Simulation summary

monoclinic ordered Sn₀.₅Ge₀.₅S₀.₅Se₀.₅ (P2₁/m), +2% biaxial (001) strain at constant perpendicular cell length by r2SCAN+rVV10 -> strain energy 4.959 meV/atom, average in-plane stress (σxx + σyy)/2 (tensile > 0) 1.685 GPa
WZ InP, -0.8% isotropic strain within the (10-10) plane by GFN1-xTB (tight binding) -> strain energy 1.248 meV/atom, average in-plane stress (σxx + σyy)/2 (tensile > 0) -0.931 GPa
MnP-type VS, -2.4% isotropic strain within the (010) plane by CHGNet 0.3.0 (machine-learned potential) -> strain energy 9.926 meV/atom, average in-plane stress (σxx + σyy)/2 (tensile > 0) -4.211 GPa
monoclinic ordered Sn₀.₅Ge₀.₅Se₀.₂₅Te₀.₇₅ (Cm), shear strain of +3% between the [010] and [001] directions by PET-OMAD-S (machine-learned potential) -> strain energy 2.074 meV/atom, shear stress τ 0.732 GPa
HfMoN2 (P-6m2), -2.25% biaxial strain in the (10-10) plane by PET-MAD-S 1.6 (machine-learned potential) -> strain energy 15.26 meV/atom, average in-plane stress (σxx + σyy)/2 (tensile > 0) -10.38 GPa
BaSrO2 (P-6m2), -1% uniaxial strain along [11-20] by DFT-PBEsol -> strain energy 0.626 meV/atom, uniaxial stress σ (positive in tension) -0.999 GPa
monoclinic Zr₂TiPd₂Ni₂As₄ (Pm), -3% isotropic strain within the (001) plane by DFT (r2SCAN) -> strain energy 24.22 meV/atom, average in-plane stress (σxx + σyy)/2 (tensile > 0) -8.006 GPa
monoclinic MgPbSn₂Se₄ (P2/m), shear strain of +3.6% between the [100] and [010] directions by SG4 -> strain energy 2.879 meV/atom, shear stress τ 1.019 GPa
monoclinic ordered Sn₀.₇₅Ge₀.₂₅Te (P2/c), -3% uniaxial strain parallel to [001] by MACE-MPA-0 (machine-learned potential) -> strain energy 3.326 meV/atom, uniaxial stress σ (positive in tension) -1.087 GPa
monoclinic ordered Hf₀.₅Ti₀.₅CrN (Pm), shear strain of +0.75% between the [100] and [010] directions by MACE-MPA-0 (machine-learned potential) -> strain energy 0.225 meV/atom, shear stress τ 0.756 GPa
cubic Rb₂HgF₆ (Fm-3m), uniaxial [001] strain of +1.6%, laterally clamped by DFT (r2SCAN) -> strain energy -0.193 meV/atom, uniaxial stress σ (positive in tension) 0.264 GPa
hexagonal CaSb (P6₃/mmc), +1.5% isotropic strain within the (0001) plane by LAK (remark: doubtful: the k-mesh, or the interpolation on it, may be too coarse) -> strain energy 4.274 meV/atom, average in-plane stress (σxx + σyy)/2 (tensile > 0) 1.179 GPa